First-principles data

Mg5HgO6 (C2/m) | PBE | mean electron effective mass 0.30 electron masses
Sn2Ge2SSe7 (Cm), +2% uniaxial strain along [001] | PBE+D3(BJ) | computed band gap 0.0 eV
orthorhombic Ba2BiNbO6 (Amm2) | MACE-MPA-0 (machine-learned potential) | lowest optical phonon at the zone centre (negative if imaginary) 20.45 cm⁻¹
K2AuInBr6 (Fm-3m) | PBE | volume 34 Å³ per atom
CdZnO2 (P-4m2), -2.4% biaxial strain in the (001) plane | PBEsol | energy relative to the unstrained cell 3.691 meV/atom | mean in-plane stress, positive in tension -1.796 GPa
CuAu-I ordered InGaAs2 (P-4m2), +2% strain applied along the [110] axis | PBE | energy relative to the unstrained cell 1.809 meV/atom | uniaxial stress, positive in tension 1.124 GPa
CSi5N8 (I-4), -1.5% uniaxial strain along [001], other dimensions held | HSE06@PBE | computed smallest direct gap 4.080 eV
trigonal Nb4BPTe2 (P-3m1), -1.5% equibiaxial strain in (0001) | PBE | strain normal to the (0001) plane 1.744 %
trigonal Nb2CN (P3m1) | PBE (remark: doubtful: it includes the strain energy of another functional's geometry) | energy relative to the P-3m1 order with 8% unlike pairs -15.17 meV/atom
Sr2Co2O5 (P4/mmm), spins alternating (100) planes | PBE | net magnetic moment 0.0 μB per atom
rhombohedral SrAl2TiO6 (R32) | SevenNet-0+D3(BJ) (machine-learned potential) | volume 10 Å³ per atom
rhombohedral Pd3NiSb12 (R-3) | PBE | volume 27 Å³ per atom
hexagonal W2SSe3 (P-6m2), -2% strain applied along the [11-20] axis | GFN1-xTB (tight binding) | volume 18 Å³ per atom
orthorhombic NaScZr2O6 (Pmm2) | PBEsol | mean electron effective mass 0.78 electron masses
L21 MnNi2Si | MACE-MPA-0 (machine-learned potential) (remark: without LO-TO splitting) | highest zone-center phonon frequency 274 cm⁻¹
TiBr3, sheet | PBEsol | mean distance to the nearest neighbour 2.551 Å | height between the outermost atoms 2.988 Å | lattice constant a 6.267 Å | mean distance from the Ti site to its 6 nearest neighbours 2.551 Å
cubic GaS (Fm-3m) | LDA | density of states within about 0.2 eV of the Fermi level 0.401 states/eV per atom
orthorhombic Ge2SSe (Pmmn) | PBE | lowest optical phonon at the zone centre (negative if imaginary) -112.0 cm⁻¹
CsRbPb2I6 (P4/mmm), on the lattice of CsRbPb2Br6 | PBE | computed band gap 0.4 eV
tetragonal Pb2AlBiO6 (P4/mmm), in the Pb2AlTaO6 lattice | LDA | mean distance to the nearest neighbour 2.041 Å | mean distance from the Bi site to its 6 nearest neighbours 1.988 Å
orthorhombic Mn2Fe2PdNi3 (Pmmm), -0.75% strain applied along the [010] axis | AM05 | density of states within about 0.2 eV of the Fermi level 1.108 states/eV per atom | spin polarisation near the Fermi level -44.38 % | largest spin moment on one atom 3.216 μB
rhombohedral Mo6NiSe8 (R-3) | SevenNet-l3i5 (machine-learned potential) | volume 20 Å³ per atom
monoclinic Cd3HgS4 (Cm) | rev-vdW-DF2 | volume 26 Å³ per atom
rhombohedral ScNbCo2Bi2 (R3m), in the ScNbCo2Sb2 lattice | LDA | computed band gap 0.9 eV